CrFeNi2P2 (P-62m) | PBEsol | near-Fermi-level density of states (DOS, window half-width ≈ 0.4 eV): 0.806 states/eV per atom | spin polarization near E_F: -21.29 % | largest on-site spin moment: 1.674 Bohr magnetons
HfO₈Si₃ (#5), on the lattice of GeSi3O8 | PBEsol (remark: doubtful) | harmonic average of the effective mass of holes over crystal directions: 3.008 mₑ
CdO₄Sn₃ (#25) | r2SCAN+D3(BJ) | calculated band gap: 0.00 eV
AlPtY (#189) | PET-OMat-S (machine-learned potential) (remark: without LO-TO splitting) | highest-frequency Γ mode without LO–TO splitting: 287 cm⁻¹
1T-hafnium(IV) selenide, -1% biaxial strain in the (0001) plane | LDA (remark: without LO-TO splitting) | highest-frequency Γ mode without LO–TO splitting: 224 cm⁻¹
Ge₃SSeTe (#107) | LDA (remark: doubtful: the gap is so narrow that the bands may be inverted) | CBM effective mass: 0.19 mₑ
Hf2WSiC4 (P3m1), at 4 GPa | WC | near-Fermi-level density of states (DOS, window half-width ≈ 0.2 eV): 0.411 states/eV per atom
C₄Hf₃Mo (#166), +2.25% biaxial strain in the (0001) plane | rev-vdW-DF2 | near-Fermi-level density of states (DOS, window half-width ≈ 0.2 eV): 0.212 states/eV per atom
Al₈Cu₃Pt (#21), +1.5% biaxial strain in the (001) plane | rSCAN | near-Fermi-level density of states (DOS, window half-width ≈ 0.4 eV): 0.374 states/eV per atom
SnO (stannous oxide) (#31), +3.6% shear strain between [001] and [100] | PBE+D3 (remark: doubtful: it relaxed to a cell whose proportions differ from the given one's by over 8%) | strain energy per atom: 1.873 meV/atom | τ: 0.818 GPa
HfMoN2 (P-6m2), +2.25% shear strain between [11-20] and [0001] | PBEsol | average nearest-neighbour interatomic distance: 2.171 Å | shortest bond length from Hf to its first coordination sphere: 2.266 Å | longest Hf bond length in the first coordination shell: 2.319 Å
4H-carborundum, +0.5% biaxial strain in the (0001) plane | LDA | strain energy per atom: 0.969 meV/atom | direction-averaged in-plane stress σ_ip (positive for tension): 3.038 GPa